Q: What does LC-ωPBE-D3(BJ)/SMD//B3LYP-D4 give for the aqueous cleavage of the Zr-O bond of ZrF3-OSi(OH)3 (a cluster model of a silicate of Zr) by HF with H3O⁺ (3 further explicit waters, etchant at 1 mol/L, its parts already together, a path on which the metal first binds the new group) (remark: this method missed its lab check; the change with temperature is unreliable; the metal has fewer neighbors than in many solids, so may react far more easily than its film; the metal may hold too few waters; ωB97M-V's barriers on metals are below measured ones; forms with a further bridge, which can be much lower, were left out)?
A: The base-10 logarithm of the per-bond Eyring rate in s⁻¹ at 80 °C and a pre-associated etchant concentration of 1 mol L⁻¹ is 7.6.

Task: estimate the RPBE-D3//r2SCAN+rVV10 result for SiHMe3 adsorbed on bare β-Si3N4(0001) (coverage 0.67 per nm², intact) (remark: not checked against measurements; the surface is metastable, as it has a lower form; at best metastable, as a reacted form is lower in r2SCAN+rVV10).
Answer: binding energy to the surface (negative if bound) -1.34 eV

Task: estimate the r2SCAN+rVV10//rev-vdW-DF2 result for the reaction Sc(N(CH3)2)2* → Sc(CH3NCH2)(N(CH3)2)* + H* on Sc/Si-terminated ScSi(010) (axes c < a < b) (remark: this method puts whole depositions too far uphill).
Answer: reaction energy E_rxn, non-interacting separate adsorbates -0.50 eV

Task: estimate the r2SCAN+rVV10 result for Mg_5 cluster on the clean TiN(100) surface (not reacted with the substrate) (remark: this method missed its lab check; a larger cell may hold a lower, longer shape; the flat form may be barely stable, or a saddle).
Answer: ΔE(upright or heaped − flat-lying) 0.45 eV